rev-vdW-DF2 predicts that vanadium diselenide (P6_3/mmc) has a volume of 19.7 Å³/atom.
r2SCAN+rVV10 gives CsCeZnTe3 (Cmcm) (remark: the magnetic order is undecided) a net magnetization of 0.00 μ_B/atom.
r2SCAN meta-GGA predicts that TiTa2Fe8Al (R3m) has a computed energy gap of 0.00 eV.
r2SCAN meta-GGA predicts that Li2SbF5(20-1) surface (Cm) (remark: may be polar) has a specific surface energy of 0.75 J/m².
r2SCAN+rVV10 gives Li3BiTe3 (R-3) a ρ of 5.07 g/cm^3 and a cohesive energy Ec of 2.92 eV atom⁻¹.
r2SCAN meta-GGA gives NdGaSb2(112) surface (I-42d) a specific surface energy of 0.69 J/m².
r2SCAN+rVV10 gives CuGeAsTe (I2_12_12_1) a formation energy per atom of -0.04 eV atom⁻¹.
derived from HSE06, and from the study of self-trapping (r2SCAN, with the carrier's self-interaction removed), with any spin-orbit correction gives Zr3SnO8 (P-43m) a computed self-trapped electron level above the VBM (any SOC correction included in the gap) of 4.51 eV.
r2SCAN meta-GGA gives Ti5VIr6 (Immm) a ρ of 13.56 g/cm^3, an energy relative to competing phases of -18 meV atom⁻¹, a cohesive energy Ec of 6.82 eV atom⁻¹ and an electronic density of states at the Fermi level N(EF) of 0.42 per eV per atom.
HSEsol gives Cd8Si8Sb15O (C2) a formation energy per atom of -0.02 eV atom⁻¹.
r2SCAN meta-GGA predicts that Y3Tl(30-31) surface (P6_3/mmc) has a workfunction of 3.32 eV.
r2SCAN meta-GGA gives a neutral selenium-site vacancy in Bi4As2Se3 (P-3m1) (Se-rich) a formation energy E_f of 1.62 eV.